1. a-InGaZnO4 obtained at a quenching rate of 270 K ps⁻¹, O atom (bonded to 2 Ga and 1 Zn; 3.41 Å from the defect) at an O vacancy holding one H (charge -1; as H on metal; the missing O was bonded to 2 In, 1 Ga and 1 Zn; nearest metals Zn at 1.8 Å, In at 1.8 Å, Ga at 1.9 Å, In at 2.7 Å and Ga at 3.3 Å): r2SCAN (remark: not checked against measurements; a learned potential made the glass; it may ionize in a larger cell; metals trap two of the electrons, and in HSE06 such forms are almost never as stable as charge +1; includes a lasting rearrangement of the glass; without the cell's charged background, about 0.2 eV higher per unit of positive charge; with the core hole its sign may differ) O 1s XPS binding energy shift (initial-state approximation) referenced to the mean of all O sites in the defect-free film -0.01 eV, defect-induced initial-state shift in the O 1s binding energy of the same atom -0.15 eV